Calculated properties

Compound; Symmetry; System; Functional; Remark; Result
a-Ga-Zn-O (cation ratio Ga:Zn = 1:1); -; "Zn atom (bonded to 4 O; 3.50 Å from the defect) at interstitial H (charge -1; as a hydroxyl; nearest metals Zn at 2.5 Å, Ga at 2.6 Å, Zn at 2.6 Å, Zn at 2.6 Å and Zn at 2.6 Å)"; DFT-r2SCAN; "such values missed their lab check; a learned potential made the glass; it may ionize in a larger cell; metals trap two of the electrons, and in HSE06 such forms are almost never as stable as charge +1; includes a lasting rearrangement of the glass"; "quadrupole coupling C_Q of ⁶⁷Zn -24.9 MHz; field-gradient asymmetry η 0.70"
clean m-HfO2(-111); -; "surface O atom (bonded to 2 Hf, and to Si of the adsorbate; 0.1 Å above the adsorbate-free surface's top heavy atom) beside reacted Si2H6 (split into SiH3 (on O) and SiH3 (on Hf)), coverage 0.76 × 10¹⁴ cm⁻²"; HSE06 ΔSCF on r2SCAN+rVV10 geometries; "its lab check passed, but had no case like this; other products may be lower"; "core-level O 1s binding energy (from the vacuum level of the adsorbate-free surface, calibrated to one measured line) 536.62 eV; core-level O 1s binding-energy shift (relative to the substrate's own line) 1.14 eV"
a-In-Ga-O (cation ratio In:Ga = 1:1); -; O atom (bonded to 1 In and 3 Ga at 1.88 to 2.15 Å), quenched structure 1, no defects; LAK on r2SCAN geometries; "such values missed their lab check; a learned potential made the glass"; quadrupole coupling C_Q of ¹⁷O -2.47 MHz
SiO2-covered Si(001) (model #2); -; "O atom (bonded to 2 Si at 1.61 to 1.65 Å with an angle of 149°; 3.4 Å from the defect's centre; 0.6 Å into the amorphous SiO2 from the interface) at a Si dangling bond (backed by three Si, a centre of the Pb family) (charge -1; 0.9 Å into the Si from the interface) in a stack"; r2SCAN ΔSCF on HSE06 geometries; "atoms' shifts narrowly missed their lab check; one small model of the interface"; core-level O 1s binding-energy shift (relative to the mean line inside the amorphous SiO2 without the defect) -1.67 eV
gas-phase dissociative electron attachment e⁻ + GeMe2(OMe) → GeMe2⁻ + OCH3; -; -; CCSD(T)//ωB97X-D3(BJ); not checked against measurements; thermochemical threshold energy at 0 K 2.19 eV
a Si dangling bond (backed by three Si) near the interface of HfSiO4 on Si(001); -; 0.5 Å into the Si from interface 2, the lower (001) face of Si against HfSiO4, total charge +1, reaction: Si-H + H in a bond of the channel → bare Si + H2; HISS; "one path at one site in one model; the H2 is bound to the site; the same calculation in HSE06 missed its lab check"; "forward barrier 0.88 eV; reverse barrier 0.62 eV; reaction energy (final less initial state) 0.26 eV"
aqueous cleavage of the Si-O bond of SiH2(OSiH3)-OSiH3 (a cluster model of hydrogen silsesquioxane) by water (helped by H3PO4); -; associative pathway, 3 additional explicit waters, etchant concentration 1 mol/L; PBE0-D3(BJ)/SMD//B3LYP-D4; "this method missed its lab check; in ωB97M-V/SMD it lies below a neighboring minimum, so is no barrier from that side"; Gibbs energy of the second transition state relative to the separated reactants (Si-O breaks and H transfer, 25 °C) 66.2 kJ/mol
vapor-phase elimination of atomic F from C2F5COF to give CF2CF2CFO; -; parent molecule: pentafluoropropionyl fluoride; B2GP-PLYP-D3(BJ)//ωB97X-D3(BJ); not checked against measurements; bond dissociation energy at 0 K 5.19 eV
gas-phase ion-pair formation e⁻ + Ge(OH)(OiPr) → Ge(OH)⁻ + OiPr⁺ (rearranged) + e⁻; -; -; ωB97M-V//ωB97X-D3(BJ); not checked against measurements; thermochemical threshold energy at 0 K 9.05 eV
NiAl; Pm-3m; freestanding 1.82-nm-thick (110)-oriented thin film, 9 atomic layers thick, top surface covered by an ordered nitrogen overlayer at 8.6 atoms nm⁻², T = 300 K, current ∥ [1-10]; DFT-r2SCAN; "not checked against measurements; the adsorbed layer is unstable against desorbing as molecules"; "ballistic conductance per width 13.0 G₀/nm; ballistic conductance per cross-sectional area 0.555 ×10¹⁵ S/m²; ratio to the bulk's ballistic conductance per area 0.539; ratio to the bulk's conductivity (at the same constant relaxation time) 0.344; ratio to the clean film's ballistic conductance (along the same crystal direction) 0.619"
V2N; P-31m; dissolved W, rich limits set by the pure elements or spontaneous vacancies, ignoring other compounds; PBEsol on r2SCAN geometries; "not checked against measurements; this route is in doubt"; "equilibrium activation energy of diffusion as an interstitial, from its most stable site (V-rich) 7.06 eV; equilibrium activation energy of diffusion as an interstitial, from its most stable site (N-rich) 8.74 eV"
an adlayer of atomic N on Co/Si-terminated CoSi2(110); -; 1.21 nm² cell; rev-vdW-DF2; "the surface itself rearranges; may be far too high, as forms that rebuild the surface were set aside"; "work function (14.0 per nm²) 5.62 eV; mean Bader charge per adsorbate (14.0 per nm²) -2.01 e; work function (14.8 per nm²) 5.55 eV; mean Bader charge per adsorbate (14.8 per nm²) -1.99 e"